Calculated properties

r2SCAN+rVV10 gives a surface O atom (bonded to 2 Hf, and to Hf of the adsorbate; 0.6 Å below the adsorbate-free surface's top heavy atom) beside intact adsorbed HfI4 on HfO2(-111) (monoclinic, hydroxylated, 2.3 terminal OH nm⁻² + 2.3 bridging OH nm⁻²) (adsorption density 0.76 nm⁻²) (remark: at best metastable, as a reacted form is lower; a bond of the surface opens) a minimum bond distance r_min(O–Hf) of 2.15 angstrom, a maximum bond distance r_max(O–Hf) of 2.32 angstrom and a substrate–adsorbate bond distance d(O–Hf) of 1.88 angstrom.